{"formula": "SnIrScMg", "sg": "No. 216", "xc": "PBEsol on HSE06 bands + SOC", "isotropic average of the electron mobility at room temperature [cm² V⁻¹ s⁻¹]": 21.60}
{"formula": "BeKP", "sg": "No. 187", "xc": "PET-MAD-S 1.6+D3(BJ) (machine-learned potential)", "Hill-averaged shear modulus GH [GPa]": 37.01, "aggregate Young's modulus Y (VRH) [GPa]": 88.90, "C11 [GPa]": 143.1, "C12 [GPa]": 28.93, "C13 [GPa]": 8.83, "C33 [GPa]": 85.97}
{"formula": "VZrHf2N4", "sg": "No. 99", "xc": "DFT (r2SCAN)", "remark": "not the ground state", "mean density of states in a window of roughly ±0.2 eV centred on EF [states/eV per atom]": 0.293, "spin polarization ratio near the Fermi energy [%]": 24.15}
{"formula": "In3ZnPTeSe3", "sg": "No. 1", "xc": "PET-MAD-S 1.6 (machine-learned potential)", "atomic volume [Å³ per atom]": 28.4}
{"formula": "rhombohedral tricalcium silicate", "sg": "No. 160", "case": "+0.5% strain applied along the [0001] axis", "xc": "PET-MAD-S 1.6+D3(BJ) (machine-learned potential)", "E_strain [meV per atom]": 0.167, "uniaxial stress σ (positive in tension) [GPa]": 0.760}
{"formula": "Bi2SrS6", "sg": "No. 162", "xc": "DFT (r2SCAN)", "min. optical phonon freq. at Γ (imag. as negative) [cm⁻¹]": 30.74}
{"formula": "Sn2AuRh", "sg": "No. 164", "xc": "DFT (r2SCAN)", "mass per unit volume [g/cm3]": 10.80, "average distance from each atom to its closest neighbor [Å]": 2.711, "unit cell dimension a [Å]": 4.157, "c-axis length [Å]": 5.517, "average distance from the Rh site to its 8 nearest neighbors [Å]": 2.711}
{"formula": "Ti2MgSrO6", "sg": "No. 225", "xc": "rigid-ion Morse (force field)", "Hill-averaged shear modulus GH [GPa]": 99.83, "aggregate Young's modulus Y (VRH) [GPa]": 250.6, "maximum zone-centre phonon frequency ω_max of the modelled cell [cm⁻¹]": 916.5, "isotropic Poisson ratio (VRH)": 0.255, "isotropic aggregate VP [km s⁻¹]": 8.360, "polycrystalline shear wave velocity [km s⁻¹]": 4.793}
{"formula": "Cu2TlNaTe2", "sg": "No. 164", "xc": "hybrid DFT (HSE06)", "calculated band-gap energy [eV]": 1.07}
{"formula": "NbTiGe2Si2", "sg": "No. 5", "xc": "DFT (PBEsol)", "isotropic aggregate VP [km s⁻¹]": 6.973, "polycrystalline shear wave velocity [km s⁻¹]": 4.262, "Debye temperature from elastic wave velocities [K]": 569.6}
{"formula": "In2Zr2N", "sg": "No. 166", "xc": "DFT (PBEsol)", "formation energy from the elements [eV/atom]": -0.95}
{"formula": "Y6CN2O3", "sg": "No. 12", "xc": "DFT (PBEsol)", "atomic volume [Å³ per atom]": 14.2}
{"formula": "SnHgAg2S2Se2", "sg": "No. 42", "case": "biaxially strained by +2.4% in the (001) plane, cell otherwise fixed", "xc": "DFT (r2SCAN)", "E_strain [meV per atom]": 9.892, "mean biaxial stress (tension positive) [GPa]": 2.364}
{"formula": "CaGe4O9", "sg": "No. 5", "case": "ε_biax = -1% in the (010) plane", "xc": "DFT (PBEsol)", "remark": "without LO-TO splitting", "highest optical phonon frequency at Γ [cm⁻¹]": 876}
{"formula": "IrW2Ti", "sg": "No. 131", "xc": "DFT (LDA)", "mean density of states in a window of roughly ±0.2 eV centred on EF [states/eV per atom]": 0.912}
{"formula": "Ti3PtTa2", "sg": "No. 166", "xc": "EAM (force field)", "min. optical phonon freq. at Γ (imag. as negative) [cm⁻¹]": -81.39}